Calculated properties

r2SCAN+rVV10 predicts that triclinic C₁₂H₁₃N₃O₃ (P-1, No. 2) has an average QTAIM charge of C of 0.33 e, an average QTAIM charge of H of 0.30 e, an average QTAIM charge of O of -1.27 e and an average QTAIM charge of N of -1.33 e.
DFT-r2SCAN predicts that monoclinic Bi₂Pd₈Sn (C2/m, No. 12) has an average QTAIM charge of Pd of -0.25 e, an average QTAIM charge of Sn of 0.84 e and an average QTAIM charge of Bi of 0.56 e.